Zn5Au2Ca(010) slab (Immm), t_film = 11.1 Å
functional: vdW-DF-C09
DOS near EF (about ±0.2 eV): 0.391 states/eV per atom

Sn2RhNiLa(100) slab (P4/nmm), t_film = 6.6 Å
functional: r²SCAN+rVV10
DOS near EF (about ±0.2 eV): 0.894 states/eV per atom

InPd2Mg3(110) slab (P4/mmm), t_film = 6.6 Å
functional: vdW-DF3-opt1
DOS near EF (about ±0.2 eV): 0.299 states/eV per atom

BaCaAu2 (P4/mmm)
functional: r²SCAN+D4
DOS near EF (about ±0.2 eV): 0.658 states/eV per atom
average Fermi velocity: 5.371 10⁵ m/s